DFT results

GFN1-xTB (tight binding) predicts that Nb4S5Se3 (P3m1, #156) (biaxial ε∥ = +3%, (0001) plane) has a near-Fermi-level density of states (DOS, window half-width ≈ 0.4 eV) of 1.052 states/eV per atom, a strain energy Es of 10.51 meV/atom and a mean biaxial stress (tension positive) of 2.955 GPa. rev-vdW-DF2 gives Nb2W2S7Se (P3m1) (+3% uniaxial strain along [1-100]) (remark: doubtful) a near-Fermi-level density of states (DOS, window half-width ≈ 0.4 eV) of 0.366 states/eV per atom. DFT (PBEsol) gives Ga8CoY2 (P4/mmm, #123) a near-Fermi-level density of states (DOS, window half-width ≈ 0.4 eV) of 0.365 states/eV per atom. r2SCAN meta-GGA predicts that NbTiN2 (P4/mmm, #123) has a near-Fermi-level density of states (DOS, window half-width ≈ 0.4 eV) of 0.455 states/eV per atom. DFT (PBEsol) predicts that TaNSe (P21/c, #14) (-1.6% [010] uniaxial strain) has a near-Fermi-level density of states (DOS, window half-width ≈ 0.4 eV) of 0.153 states/eV per atom, a strain energy Es of 2.313 meV/atom and a longitudinal stress in uniaxial tension (+) or compression (−) of -3.309 GPa. DFT (PBEsol) predicts that VTiTaHfSi8 (Cm, #8) (-1% [010] uniaxial strain) has a near-Fermi-level density of states (DOS, window half-width ≈ 0.4 eV) of 0.446 states/eV per atom, a strain energy Es of 0.986 meV/atom and a longitudinal stress in uniaxial tension (+) or compression (−) of -2.048 GPa. DFT-LDA predicts that VMo3Te2S6 (Pm) has a near-Fermi-level density of states (DOS, window half-width ≈ 0.4 eV) of 0.379 states/eV per atom. DFT (PBEsol) predicts that Ir3WO8 (R-3, #148) (biaxial ε∥ = +1.2%, (0001) plane) has a near-Fermi-level density of states (DOS, window half-width ≈ 0.4 eV) of 0.303 states/eV per atom, a strain energy Es of 3.876 meV/atom and a mean biaxial stress (tension positive) of 5.083 GPa.